DFT results

* SiCl4 adsorbed on α-quartz SiO2(10-10) with 7.6 vicinal silanols per nm², coverage 0.76 per nm², intact: HSE06-D3//r²SCAN+rVV10 (remark: the same calculation in r2SCAN+rVV10 missed its lab check) adsorption energy, negative when adsorption is favourable -0.42 eV
* MgCp2 adsorbed on Si(111), with one H on each top Si atom, intact molecule, surface coverage 0.87 nm^-2: ωB97M-V//r²SCAN+rVV10 (remark: not checked against measurements) adsorption energy, negative when adsorption is favourable -0.45 eV